We ran DD-PBE0 on HSE06 geometries on Cl on O's site next to Mg on Zr's site in monoclinic ZrO2 (P21/c) (charge -2, spin 1/2, on the O site with 3 Zr at a mean 2.09 Å, about C1 symmetry, nucleus: Zr with 7 O at 2.07 to 2.27 Å, 3.18 Å from the atom with the most spin) (remark: not checked against measurements) and found that its quadrupole coupling eQVzz/h of ⁹¹Zr is -10.6 MHz.